DFT results

Ga₇AlAs₈ (F4̄3m, no. 216), Zn interstitial, ordered alloy; r2SCAN with HSE06 band edges (remark: a lower state may be missing; such peaks were too low in GaN); photoluminescence peak energy for radiative recombination of a valence-band hole with the defect in charge state +1 0.46 eV
magnesium aluminum oxide spinel, Pb substituting for Mg; r2SCAN with HSE06 band edges (remark: such peaks were too low in GaN); peak photon energy emitted if electron capture by the +1 charge state is radiative 2.78 eV